Q: What does HSE06 at r2SCAN's lattice give for the Si(N)–Mg(Si) pair in β-Si3N4 (-2 charge state, slightly distorted from Cs to C1 symmetry) (remark: further local modes may be missing)?
A: The mean Mg–N distance (defect Mg to 3 N neighbours) is 1.920 angstrom.